DFT results

Task: estimate the PET-OMAD-S (machine-learned potential) result for the silver gallium tin sulfide AgGaSnS4 in I-4.
Answer: lowest Γ-point phonon frequency excluding acoustic modes (imaginary reported as negative) 56.53 cm⁻¹

Q: What does PET-OMat-S (machine-learned potential) give for intermetallic ScNb2Ru3 in P4/mmm?
A: The ΔEf is -0.38 eV per atom.

Q: What does LDA give for intermetallic CoAl2 in Fm-3m?
A: The mean atomic volume is 14.3 Å^3/atom.

Q: What does r2SCAN give for intermetallic MgSn3 in I4/mmm?
A: The mean atomic volume is 25.5 Å^3/atom.

Task: estimate the HSE06 result for ordered Pd4Sn0.5Ge0.5 in C2/m.
Answer: theoretical E_gap 0.00 eV

Task: estimate the PBEsol+SOC result for CsLiCuAgBr4 in C2 (remark: doubtful: it includes the strain energy of another functional's geometry).
Answer: ΔEf -1.05 eV per atom

Q: What does r2SCAN give for B6As3PSb2 in P1?
A: The harmonic average of the effective mass of holes over crystal directions is 0.231 mₑ, the frequency of the highest optical mode at Γ in the computed cell is 726.5 cm⁻¹ and the energy relative to the composition-weighted average of B3As2Sb and B3P2Sb in their Imm2 forms is 2.742 meV atom⁻¹.

Task: estimate the PBEsol result for Sr6AuN in C2/m.
Answer: mean density of states in a window of roughly ±0.2 eV centred on EF 0.746 states/eV per atom

Q: What does r2SCAN-L give for the niobium molybdenum arsenide NbMoAs2 in Imm2?
A: The ΔEf is -0.45 eV per atom.

Q: What does MACE-MPA-0 (machine-learned potential) give for the niobium titanium germanide NbTiGe in P-62m (remark: without LO-TO splitting)?
A: The highest phonon wavenumber at q = 0 (without LO–TO splitting) is 314 cm⁻¹.

Task: estimate the PBEsol result for CdZn5S4Se2 in P3m1.
Answer: harmonic average of the effective mass of holes over crystal directions 0.410 mₑ, G_VRH 28.27 GPa, modulus of elasticity (Hill average) 74.66 GPa, elastic stiffness coefficient c11 107.7 GPa and elastic stiffness coefficient c12 51.89 GPa

Q: What does r2SCAN-L give for V3Si2Ge4 in C2?
A: The ΔEf is -0.13 eV per atom.